moganite (O$_2$Si), (001) slab, O-terminated, with Si beneath, from the bulk band edges by DFT-HSE06 => electron affinity 2.84 eV [measured: O2Si (amorphous): electron affinity = 0.9 eV (298 K)]
Ag$_2$HgS$_2$Se$_2$Si(001) surface [C2], terminated by half a plane of Hg, with Se beneath, from the bulk band edges by DFT-r2SCAN => electron affinity 4.72 eV
double perovskite CaMoO$_6$Sr$_2$(10$\bar{1}$) surface, O-terminated, with O and O beneath, from the bulk band edges by DFT-r2SCAN => electron affinity 3.52 eV
MgTe [F-43m], (210) surface, ending in half a plane of Mg over Te, from the bulk band edges by DFT-HSE06 => electron affinity 3.90 eV
half-Heusler ScPdSb [F-43m], (100) surface, ending in half a plane of Pd over ScSb, from the bulk band edges by DFT-HSE06 => electron affinity 3.34 eV
CuWO4 [P-1], (221) surface, ending in half a plane of O over half a plane of O and CuO, from the bulk band edges by DFT-HSE06 => electron affinity 4.77 eV
MnO$_3$Si(010) surface [Pbcn], MnO$_2$-terminated, with Mn beneath, from the bulk band edges by DFT-HSE06 => electron affinity 2.47 eV
Rb2UF6 [Cmcm], (021) surface, ending in F over Rb and 3 F, from the bulk band edges by r2SCAN+U => electron affinity 2.66 eV
BiTe$_2$Tl(10$\bar{1}$1) surface [R$\bar{3}$m], terminated by half a plane of Bi, with Te beneath, from the bulk band edges by DFT-HSE06 => electron affinity 3.79 eV
Ba$_3$Mn$_2$O$_8$(01$\bar{1}$2) surface [R$\bar{3}$m], O-terminated, with Ba beneath, from the bulk band edges by r2SCAN+U => electron affinity 2.62 eV
Cu$_2$GeS$_3$TeZn(20$\bar{1}$) surface [Cm], Ge-terminated, with 2 S beneath, from the bulk band edges by DFT-HSE06 => electron affinity 4.47 eV
KDy(C$_2$O$_4$)(SO$_4$)·H$_2$O(001) surface [P2$_1$/c], O-terminated, with 2 H (out of DyH$_2$), O, S, 2 O, O, Dy (out of DyH$_2$) and O beneath, from the bulk band edges by r2SCAN+rVV10 (remark: 4f levels left out) => electron affinity 4.26 eV
Na3In(PO4)2 [C2/m], (100) surface, ending in half a plane of O over Na, from the bulk band edges by DFT-HSE06 => electron affinity 2.76 eV
KNaNbO$_5$Pr(001) surface [P4/nmm], terminated by half a plane of K, with O beneath, from the bulk band edges by DFT-r2SCAN (remark: 4f levels left out) => electron affinity 0.60 eV
O$_2$SSc$_2$(10$\bar{1}$0) surface [P6$_3$/mmc], terminated by half a plane of S, with ScO beneath, from the bulk band edges by DFT-HSE06 => electron affinity 3.24 eV
Cs$_2$CuF$_6$(100) surface [I4/mmm], terminated by 2 F, with Cs$_2$CuF$_2$ beneath, from the bulk band edges by DFT-HSE06 => electron affinity 7.67 eV
Ga4SnSb2Se [I-42m], (110) surface, ending in half a plane of Ga2Sb2 over Ga2SnSe, from the bulk band edges by DFT-HSE06 => electron affinity 4.33 eV
BaLa$_2$Te$_4$(001) surface [Cmcm], Te-terminated, with La beneath, from the bulk band edges by DFT-HSE06 => electron affinity 4.05 eV
Al$_2$As$_4$Sr$_3$(101) surface [C2/c], Al-terminated, with As beneath, from the bulk band edges by DFT-HSE06 => electron affinity 2.17 eV
(10-1)-oriented BaCaGeS4 surface [P21/m], Ca termination above 3 S, from the bulk band edges by r2SCAN+rVV10 => electron affinity 2.02 eV
C16H12CdCl2N4O2 [C2/c], (10-1) surface, ending in H over H (out of CH), half a plane of C, C (out of CH), H (out of CH), half a plane of C, C (out of CH), H and C, from the bulk band edges by r2SCAN+rVV10 => electron affinity 2.21 eV
Ca$_3$IrO$_6$Sr(110) surface [C2], O-terminated, with 2 Ca, O and Ca beneath, from the bulk band edges by DFT-r2SCAN => electron affinity 2.56 eV
FeO$_7$P$_2$Sr(100) surface [P2$_1$/c], SrO-terminated, with PO beneath, from the bulk band edges by DFT-HSE06 => electron affinity 0.17 eV
O$_3$SiZn(100) surface [Ibam], O-terminated, with Si and 2 O beneath, from the bulk band edges by DFT-r2SCAN => electron affinity 4.06 eV
Cs$_2$PSe$_5$(001) surface [P$\bar{1}$], Se-terminated, with Cs beneath, from the bulk band edges by r2SCAN+rVV10 => electron affinity 3.34 eV
O$_8$SiZr$_3$(112) surface [I$\bar{4}$2m], terminated by 3 O, with O and Zr$_3$Si beneath, from the bulk band edges by DFT-r2SCAN => electron affinity 3.87 eV
Al$_2$CaGe$_2$O$_8$(10$\bar{1}$0) surface [P$\bar{3}$], terminated by half a plane of CaO$_2$, with AlGeO beneath, from the bulk band edges by DFT-r2SCAN => electron affinity 2.72 eV
HfP2O7 [Pa-3], (100) surface, ending in O over P, from the bulk band edges by DFT-HSE06 => electron affinity 3.67 eV
O$_6$Pt$_3$Zn(021) surface [Cmmm], terminated by 2 O, with O beneath, from the bulk band edges by DFT-r2SCAN => electron affinity 5.09 eV
CdN$_2$Si(110) surface [I$\bar{4}$2d], N-terminated, with CdSi beneath, from the bulk band edges by DFT-r2SCAN => electron affinity 3.76 eV
CH3NH3AsO2·H2O [P21], (101) surface, ending in half a plane of H over 2 H, N (out of HN) and C, from the bulk band edges by DFT-HSE06 => electron affinity 0.04 eV
MgBeSi2P4 [I-4], (101) surface, ending in half a plane of Mg over P and Be, from the bulk band edges by DFT-HSE06 => electron affinity 3.50 eV